Computed values

Cl_{S} (site 1 of 2) in trigonal SnPt3S4Se4 in P-3m1, no. 164 (1 in 16) was studied in r2SCAN+D3(BJ)+SOC (remark: doubtful: it includes the strain energy of another functional's geometry), where its substitution energy equals 0.72 eV. Within r2SCAN+D3(BJ), monoclinic PdSnSe4 in P2/m, no. 10 is found to have a density of states N(E) averaged over approximately EF ± 0.2 eV of 0.126 states/eV per atom.